compound	space group	system	functional	result
Mg₅Ga₃	P-31m	-	r2SCAN	ρ_calc 3.23 g/cm³; energy relative to the most stable decomposition products 229 meV atom⁻¹; cohesive energy 2.06 eV per atom; electronic density of states at the Fermi level N(EF) 0.38 per eV per atom
monoclinic AlNbO₄	C2/m	-	r2SCAN	optical dielectric constant 3.90; lowest optical phonon frequency at Γ 125 cm⁻¹; frequency of the highest optical mode at the Γ point (LO–TO splitting included) 1041 cm⁻¹; average polar-mode frequency ⟨ω⟩ 357 cm⁻¹
Pb2SnIF5	Cm	-	HSE06	calculated min. direct gap 3.51 eV
RbThTeF₃	P3m1	wavelength: 1064	crystal optics for second-harmonic generation (r2SCAN's bands, shifted to HSE06's gap)	Poynting-vector walk-off ρ (optimal PM direction, λ = 1064 nm) 9.0 degrees; birefringence value (Δn) at λ = 1064 nm 0.267; short-wavelength phase-matching limit of the SHG output 400 nm
ZrTi₂H₃	R-3m	-	r2SCAN	heat of formation -0.43 eV per atom
ordered TlI₀.₅Cl₀.₅	Fm-3m	-	r2SCAN	optical dielectric constant 5.86
K₅AuP₂	P6₃/mmc	-	HSE06	calculated min. direct gap 1.29 eV
LaAuGa	I4₁md	-	anisotropic Eliashberg theory in PBEsol	Tc (aniso. Eliashberg) 7.2 K
Ba₂Ag₃Ge₅	P-4m2	-	a learned potential, quasi-harmonic to first order, on a structure that the potential relaxed and DFT didn't	MLIP-predicted CLTE at room temperature, averaged over the three axes 17.0 ×10⁻⁶ K⁻¹; Grüneisen γ (300 K, ML potential) 1.81; MLIP-predicted isochoric thermal pressure coefficient at room temperature 3.23 MPa/K; αa(300 K) from a machine-learned interatomic potential 20.3 ×10⁻⁶ K⁻¹; αb (300 K, MLIP) 20.3 ×10⁻⁶ K⁻¹; MLIP-predicted c-axis CTE at room temperature 10.5 ×10⁻⁶ K⁻¹
Li₂Hg₂GeTe₅	C2	-	DD-r2SCANH with spin-orbit coupling	calculated band-gap energy 1.27 eV
KLi₂Hg₃	P6/mmm	-	r2SCAN	magnetic moment per atom 0.00 Bohr magnetons per atom
AgCrGeS₄	Pm	-	r2SCAN, averaged at 300 K	avg. mh* 1.15 m₀
ZrMnSi	Pnma	-	r2SCAN	maximum on-site magnetic moment 3.23 μ_B; Js 0.00 T; unsigned degree of spin polarisation at EF 0.0 %; energy advantage of parallel spin alignment over the best alternative arrangement -71 meV per magnetic atom
TlSiH₂Cl	P2₁/m	-	DD-RSH-CAM with spin-orbit coupling	calculated DD-RSH-CAM direct–fundamental gap difference Eg,dir − Eg 0.08 eV
ZrPO₃N	Ima2	-	r2SCAN+rVV10	magnetic moment per atom 0.00 Bohr magnetons per atom
KICl₂	R-3m	-	HSE06	calculated band-gap energy 3.20 eV
CuC₄N₃	Fdd2	-	DD-r2SCANH with spin-orbit coupling	calculated band-gap energy 5.47 eV
CsTaO₂(OH)₂	P31m	-	GW (G₀W₀@r2SCAN)	calculated band-gap energy 5.91 eV
KSrHg₂	P4/mmm	-	r2SCAN	heat of formation -0.36 eV per atom
Zr₂NCl₂	P-3m1	-	r2SCAN+rVV10	magnetic moment per atom 0.00 Bohr magnetons per atom
Sr₂Rh₂Ir₃B₄	Fmmm	-	r2SCAN with the coupling to phonons	electronic specific heat coefficient γ calculated with r2SCAN 10.86 mJ/(mol K²)
PdTl₂	I4/mcm	-	r2SCAN+rVV10	heat of formation -0.18 eV per atom
BaI₂	Pmn2₁	-	HSE06	calculated band-gap energy 4.60 eV
Nb₂O₅	Amm2	-	r2SCAN	magnetic moment per atom 0.00 Bohr magnetons per atom
BaSrNF	R3m	-	r2SCAN, of the electrons alone, at long wavelengths	RI 2.160; Δn 0.274
Nb₃As₂Se₅	Pm-3m	-	r2SCAN	magnetic moment per atom 0.00 Bohr magnetons per atom
YAuSi	P6₃/mmc	-	PBE	minimum plasma frequency over all directions 3.04 eV; largest plasma energy ħω_p along any direction 3.47 eV; Fermi velocity (RMS average) 4.30 10⁵ m/s; ρλ 22.5 10⁻¹⁶ Ω m²; ρλ figure of merit along the optimum axis 18.7 10⁻¹⁶ Ω m²; worst-axis ρλ product 25.1 10⁻¹⁶ Ω m²
ordered Rb₀.₇₅K₀.₂₅Te	P-6m2	-	r2SCAN	ρ_calc 3.55 g/cm³; energy relative to the most stable decomposition products 6 meV atom⁻¹; cohesive energy 2.54 eV per atom
UZrC₂	R-3m	-	r2SCAN	magnetic moment per atom 0.00 Bohr magnetons per atom
BaRu2Ge2	Fddd	-	r2SCAN, from the optical spectrum	intraband plasma frequency 1.73 eV
BaPdPtZn₂	I4mm	-	anisotropic Eliashberg theory in PBEsol	Tc (aniso. Eliashberg) 0.0 K
TaIBr3	Immm	-	HSE06	calculated min. direct gap 1.91 eV